DFT results

Ti3Pt3Ge2Si (I-4m2) by PET-OMat-S+D3(BJ) (machine-learned potential) -> bulk modulus 165 GPa